Computed values

formula, symmetry, case, theory, remark, result
α-Al2O3, -, "Mg-on-Al substitution neighboring a Mg-on-Al substitution (Mg_Al–Mg_Al), global-minimum configuration found for each charge state", DFT-HSE06, the supercell may bias an open shell's anisotropy; not checked against measurements, "lowest eigenvalue of the elastic dipole tensor in charge state 0 (positive for lattice expansion) 10.0 eV; P_2 (q = 0), elastic dipole tensor eigenvalue with P_1 ≤ P_2 ≤ P_3 (positive for expansion) 18.6 eV; highest principal component of the elastic dipole tensor, P_max (charge state 0, positive for expansion of the host) 21.2 eV"
wurtzite ZnO, P63mc, "Pt on Zn's site, charge -1, 1 unpaired electron, Pt relaxed off the site", DFT-r2SCAN, -, Pt displacement from the ideal lattice site 0.80 Å